{"formula": "ordered AgTa0.5Nb0.5O3", "sg": "R3, rhombohedral", "xc": "PBEsol", "hole eff. mass (directional harmonic avg.) [m_0]": 1.721}
{"formula": "Ge3SiO8", "sg": "C2", "case": "+2% biaxial strain in the (001) plane, other dimensions held", "xc": "PBEsol", "hole eff. mass (directional harmonic avg.) [m_0]": 2.828, "energy relative to the unstrained structure [meV per atom]": 1.274, "average in-plane stress (tensile positive) [GPa]": 0.922}
{"formula": "ordered Sn0.5Ge0.5S2", "sg": "P2/m, monoclinic", "case": "shear strain of +6.75% between the [010] and [001] directions", "xc": "PBE+D3(BJ)", "remark": "doubtful", "hole eff. mass (directional harmonic avg.) [m_0]": 0.725}
{"formula": "ScAlO3", "sg": "R-3c", "case": "at 20 GPa", "xc": "r2SCAN", "hole eff. mass (directional harmonic avg.) [m_0]": 0.929}
{"formula": "YGa2AlN4", "sg": "P-42m, tetragonal", "xc": "LDA", "hole eff. mass (directional harmonic avg.) [m_0]": 1.220}
{"formula": "Pb4PtO6", "sg": "R-3c, rhombohedral", "xc": "PBE", "remark": "doubtful", "hole eff. mass (directional harmonic avg.) [m_0]": 0.859}
{"formula": "ordered W0.75Mo0.25Se1.5Te0.5", "sg": "P3m1, trigonal", "case": "-0.75% (0001) biaxial strain", "xc": "rev-vdW-DF2", "hole eff. mass (directional harmonic avg.) [m_0]": 1.041}
{"formula": "Pb3SO6", "sg": "Cmcm, orthorhombic", "xc": "r²SCAN+rVV10", "remark": "doubtful", "hole eff. mass (directional harmonic avg.) [m_0]": 4.034}
{"formula": "Rb5PCl2", "sg": "P4/mmm, tetragonal", "xc": "PBE+D3(BJ)", "hole eff. mass (directional harmonic avg.) [m_0]": 1.969}
{"formula": "K2MgHfO4", "sg": "C2/m", "xc": "GLLB-SC", "remark": "doubtful", "hole eff. mass (directional harmonic avg.) [m_0]": 2.934}
{"formula": "ordered In0.125Ga0.25Al0.625N", "sg": "P-42m, tetragonal", "case": "-1.5% (001) biaxial strain", "xc": "LDA", "hole eff. mass (directional harmonic avg.) [m_0]": 0.561}
{"formula": "ordered Cd0.5Zn0.5I2", "case": "nanosheet", "xc": "LDA+U", "hole eff. mass (directional harmonic avg.) [m_0]": 0.500}
{"formula": "ordered MoS0.5SeTe0.5", "sg": "P21/m, monoclinic", "case": "+1.2% (001) biaxial strain", "xc": "LAK", "hole eff. mass (directional harmonic avg.) [m_0]": 0.986}
{"formula": "Ge2Sc2Te5", "sg": "P-3m1, trigonal", "xc": "optB86b-vdW", "hole eff. mass (directional harmonic avg.) [m_0]": 0.796}
{"formula": "MgHfO3", "sg": "Cm, monoclinic", "case": "lattice parameters set to CdHfO3 values", "xc": "LDA", "remark": "doubtful", "hole eff. mass (directional harmonic avg.) [m_0]": 1.317}
{"formula": "SiO2", "sg": "Ima2, orthorhombic", "xc": "r2SCAN", "remark": "doubtful", "hole eff. mass (directional harmonic avg.) [m_0]": 3.663}
{"formula": "ZrO2", "sg": "P42/nmc", "xc": "PBE", "remark": "doubtful", "hole eff. mass (directional harmonic avg.) [m_0]": 1.579}
{"formula": "GaIn2BP4", "sg": "Pm, monoclinic", "xc": "r2SCAN", "hole eff. mass (directional harmonic avg.) [m_0]": 0.248}
{"formula": "ordered Cd0.75Zn0.25S0.75Se0.25", "sg": "R3m, rhombohedral", "xc": "PBEsol", "hole eff. mass (directional harmonic avg.) [m_0]": 0.274, "Hill shear modulus [GPa]": 19.81, "polycrystalline Young's modulus (Hill) [GPa]": 53.77, "second-order elastic constant C11 [GPa]": 94.23, "second-order elastic constant C12 [GPa]": 48.28}
{"formula": "Al3As2PO12", "sg": "C2, monoclinic", "case": "+1.6% [001] uniaxial strain, lateral dimensions fixed", "xc": "PBE", "remark": "doubtful", "hole eff. mass (directional harmonic avg.) [m_0]": 7.418}
{"formula": "GaB5P6", "sg": "P31m", "xc": "PBE", "hole eff. mass (directional harmonic avg.) [m_0]": 0.338, "Hill shear modulus [GPa]": 127.1, "polycrystalline Young's modulus (Hill) [GPa]": 293.6, "second-order elastic constant C11 [GPa]": 326.1, "second-order elastic constant C12 [GPa]": 63.06}
{"formula": "ordered MoSSe0.5Te0.5", "sg": "Pm, monoclinic", "xc": "vdW-DF", "hole eff. mass (directional harmonic avg.) [m_0]": 3.394}
{"formula": "Zr2As3PS12", "sg": "Pm, monoclinic", "xc": "PBE", "hole eff. mass (directional harmonic avg.) [m_0]": 0.899}
{"formula": "MgCdZn2S4", "sg": "P3m1", "case": "+1.5% uniaxial strain along [11-20]", "xc": "PBE+D3(BJ)", "hole eff. mass (directional harmonic avg.) [m_0]": 0.546, "energy relative to the unstrained structure [meV per atom]": 1.028, "uniaxial stress (+ tensile, − compressive) [GPa]": 0.927}